Calculated properties

optB88-vdW run on Zn3Cu4 in R-3 finished: density of states within about 0.4 eV of the Fermi level = 0.256 states/eV per atom
DFT (PBEsol) run on B2 PdAl in Pm-3m, Ga substituting for Al, 1 in 16 finished: density of states within about 0.4 eV of the Fermi level = 0.338 states/eV per atom
DFT (PBEsol) run on RuMoV2 in P4/mmm, neutral vanadium on the Ru site, 32-atom supercell finished: density of states within about 0.4 eV of the Fermi level = 0.634 states/eV per atom
DFT (r2SCAN) run on RhSn2 in Fm-3m finished: density of states within about 0.4 eV of the Fermi level = 0.369 states/eV per atom
DFT (PBEsol) run on Nb3Au in Pm-3n, V substituting for Nb, 8.33% V finished: density of states within about 0.4 eV of the Fermi level = 1.159 states/eV per atom, spin polarisation near the Fermi level = 1.95 %, net spin moment of the cell = 1.309 μB, largest spin moment on one atom = 0.618 μB
DFT (r2SCAN) run on Zn4AuCa2Si3 in P-4m2 finished: density of states within about 0.4 eV of the Fermi level = 0.239 states/eV per atom
N12 run on ZnY2Sb4 in P-4m2, substitutional Sn on the Sb site (Sn_Sb) (site 3 of 3), sublattice concentration 1/16 finished: density of states within about 0.4 eV of the Fermi level = 0.343 states/eV per atom
r2SCAN+rVV10+SOC run on In3Te4 in P-43m finished: density of states within about 0.4 eV of the Fermi level = 0.500 states/eV per atom
MVS run on VHf2C3 in I4/mmm finished: density of states within about 0.4 eV of the Fermi level = 0.371 states/eV per atom
hybrid DFT (HSE06) run on Al8CoRu7 in Cmmm, neutral Co on the Al site (Co_Al) (next to 8 Ru), 32-atom supercell finished: density of states within about 0.4 eV of the Fermi level = 0.435 states/eV per atom, spin polarisation near the Fermi level = -14.72 %, net spin moment of the cell = 7.001 μB, largest spin moment on one atom = 2.502 μB
DFT (LDA) run on AgLa2Si3 in Fmmm, neutral vacant Si site (Va_Si) (site 1 of 2), 24-atom supercell finished: density of states within about 0.4 eV of the Fermi level = 0.528 states/eV per atom
r2SCAN+SOC run on Hf2Ti5C2N5 in C2/m, neutral vacant Hf site (Va_Hf), 42-atom supercell finished: density of states within about 0.4 eV of the Fermi level = 0.291 states/eV per atom
r2SCAN+D3(BJ)-ATM run on Mg3La4Y in P4/mmm, Lu substituting for Y, 1 in 4 finished: density of states within about 0.4 eV of the Fermi level = 1.124 states/eV per atom
mBEEF run on Pd3Ni3In14 in R3m finished: density of states within about 0.4 eV of the Fermi level = 0.261 states/eV per atom
MS1 run on Al3FeSi2 in I4cm, substitutional Mn on the Fe site (Mn_Fe), sublattice concentration 1/4 finished: density of states within about 0.4 eV of the Fermi level = 0.252 states/eV per atom
rev-vdW-DF2 run on Rh2AsBi in P2_1/c finished: density of states within about 0.4 eV of the Fermi level = 0.557 states/eV per atom
HSE12s run on TiCoScSi2 in C2/m, substitutional Fe on the Co site (Fe_Co), sublattice concentration 1/6 finished: density of states within about 0.4 eV of the Fermi level = 0.314 states/eV per atom
DFT (r2SCAN) run on Al6Co in Fmmm finished: density of states within about 0.4 eV of the Fermi level = 0.376 states/eV per atom
r2SCAN+rVV10 run on La2CrAl3 in P63/mmc, W substituting for Cr, 1 in 6 finished: density of states within about 0.4 eV of the Fermi level = 0.588 states/eV per atom, spin polarisation near the Fermi level = -3.44 %, net spin moment of the cell = 15.26 μB, largest spin moment on one atom = 3.684 μB
DFT (r2SCAN) run on ZnCoRh2Sc4 in R-3m, substitutional Ag on the Rh site (Ag_Rh), sublattice concentration 1/8 finished: density of states within about 0.4 eV of the Fermi level = 0.517 states/eV per atom
r2SCAN+SOC run on Mo3B2 in P4/mbm, substitutional Y on the Mo site (Y_Mo) (6-fold site), sublattice concentration 1/18 finished: density of states within about 0.4 eV of the Fermi level = 0.465 states/eV per atom
DFT (PBEsol) run on Ag15Pt19Zn2 in P1, closely spaced dopants finished: density of states within about 0.4 eV of the Fermi level = 0.695 states/eV per atom
MS-B86bl run on Al2Cu4Sr3 in C2/m, substitutional Ba on the Sr site (Ba_Sr) (15-fold site), sublattice concentration 1/9 finished: density of states within about 0.4 eV of the Fermi level = 0.507 states/eV per atom
optB86b-vdW run on Al6TiSc in P4/mmm, neutral Al on the Sc site (Al_Sc), 32-atom supercell finished: density of states within about 0.4 eV of the Fermi level = 0.439 states/eV per atom
DFT (PBEsol) run on Ni3Mg2B in R-3m, substitutional Al on the Ni site (Al_Ni), sublattice concentration 1/12 finished: density of states within about 0.4 eV of the Fermi level = 0.417 states/eV per atom
HISS run on PdCo in P3m1 (remark: doubtful: the cells may be in different spin or electronic states, so their differences needn't come from the stated change) finished: density of states within about 0.4 eV of the Fermi level = 0.340 states/eV per atom, spin polarisation near the Fermi level = -36.74 %, largest spin moment on one atom = 2.384 μB [expt.: PdCo (phase not stated): ordered moment = 2 μB (for Co, neutron diffraction)]
SCAN run on Zn2CoHf6 in P-62m finished: density of states within about 0.4 eV of the Fermi level = 1.088 states/eV per atom
DFT (PBEsol) run on Al2ZnNiIr2Zr3 in Cm, substitutional Hf on the Zr site (Hf_Zr) (site 1 of 2), sublattice concentration 1/9 finished: density of states within about 0.4 eV of the Fermi level = 0.569 states/eV per atom
r2SCAN+SOC run on SnPd5Y in P4/mmm, neutral vacant Pd site (Va_Pd) (12-fold site), 28-atom supercell finished: density of states within about 0.4 eV of the Fermi level = 0.211 states/eV per atom
r2SCAN+SOC run on Ga3Ru2La in P6/mmm, neutral vacant La site (Va_La), 36-atom supercell finished: density of states within about 0.4 eV of the Fermi level = 0.739 states/eV per atom
DFT (PBEsol) run on Zr2Ta3Si4 in P21/c, neutral Ta vacancy (14-fold site), 36-atom cell finished: density of states within about 0.4 eV of the Fermi level = 0.359 states/eV per atom
DFT (PBEsol) run on PdTi5 in P4/mmm, neutral Ti self-interstitial (Ti_i), 24-atom supercell finished: density of states within about 0.4 eV of the Fermi level = 1.129 states/eV per atom